DFT results

r2SCAN gives BaAgZn3 [#42] a spectral reflectance R(λ) at 450 nm of 69 %, a spectral reflectance R(λ) at 550 nm of 70 %, a spectral reflectance R(λ) at 633 nm of 70 % and a spectral reflectance R(λ) at 650 nm of 71 %. r2SCAN predicts that NbRe [#221] has a spectral reflectance R(λ) at 450 nm of 53 %, a spectral reflectance R(λ) at 550 nm of 57 %, a spectral reflectance R(λ) at 633 nm of 61 % and a spectral reflectance R(λ) at 650 nm of 63 %.